KRbAgRhF6 (F-43m)
functional: r2SCAN meta-GGA
remark: doubtful
direction-averaged hole mass mh (harmonic mean): 6.033 mₑ

CaSnPb3S5 (Imm2)
functional: GGA-PBEsol
direction-averaged hole mass mh (harmonic mean): 0.201 mₑ
maximum phonon frequency at Γ (simulation cell): 246.9 cm⁻¹

Sr2Nb2O7 (C2/m)
functional: r2SCAN meta-GGA
direction-averaged hole mass mh (harmonic mean): 1.988 mₑ

AgAlGeO4 (I-4)
functional: GGA-PBEsol
remark: doubtful
direction-averaged hole mass mh (harmonic mean): 3.365 mₑ

AgCuAl2O4 (P-6m2)
functional: LDA+U
remark: doubtful
direction-averaged hole mass mh (harmonic mean): 1.585 mₑ

Ca2ZnO2Br2 (C2/m)
functional: r2SCAN meta-GGA
direction-averaged hole mass mh (harmonic mean): 1.348 mₑ

Na2YScSe3S (Pm)
functional: GGA-PBEsol
direction-averaged hole mass mh (harmonic mean): 0.417 mₑ
GH: 29.05 GPa
Hill-averaged Young's modulus: 71.76 GPa
maximum phonon frequency at Γ (simulation cell): 271.1 cm⁻¹
excess enthalpy over a mechanical mixture of P2/m Na2YScSe4 and P2/m Na2YScS4: 1.767 meV atom⁻¹
Poisson's ratio (Hill): 0.235

Pd3Nb2O8 (P-1)
functional: HSE06 hybrid DFT
remark: doubtful
direction-averaged hole mass mh (harmonic mean): 1.615 mₑ

BaBi2O6 (P-31m)
functional: DFT-LDA
remark: doubtful
direction-averaged hole mass mh (harmonic mean): 2.298 mₑ

Cs2SbOCl5 (I4mm)
functional: HSE06 hybrid DFT
remark: doubtful
direction-averaged hole mass mh (harmonic mean): 8.602 mₑ

NaIn2ClBr2 (I4/mmm)
functional: GGA-PBEsol
direction-averaged hole mass mh (harmonic mean): 0.339 mₑ

Ga2AsPS6Se2 (P1)
functional: r2SCAN meta-GGA
direction-averaged hole mass mh (harmonic mean): 0.878 mₑ
maximum phonon frequency at Γ (simulation cell): 545.2 cm⁻¹
excess enthalpy over a mechanical mixture of P1 GaAsS3Se and P1 GaPS3Se: 0.960 meV atom⁻¹

Ba5SrSSe3Te2 (Cm)
functional: r2SCAN meta-GGA
direction-averaged hole mass mh (harmonic mean): 0.522 mₑ
maximum phonon frequency at Γ (simulation cell): 169.6 cm⁻¹
excess enthalpy over a mechanical mixture of C2/m Ba6SSe3Te2 and C2/m Sr6SSe3Te2: 3.449 meV atom⁻¹

GaAl2BN4 (R3m)
functional: r2SCAN meta-GGA
direction-averaged hole mass mh (harmonic mean): 0.640 mₑ

Rb3TaTeSePo2 (Cm)
functional: WC
direction-averaged hole mass mh (harmonic mean): 0.687 mₑ
excess enthalpy over a mechanical mixture of Fmm2 Rb3TaSe2Po2 and Fmm2 Rb3TaTe2Po2: -2.690 meV atom⁻¹

ordered Cs1.5Na1.5P (R-3m)
functional: r2SCAN meta-GGA
remark: doubtful
direction-averaged hole mass mh (harmonic mean): 1.827 mₑ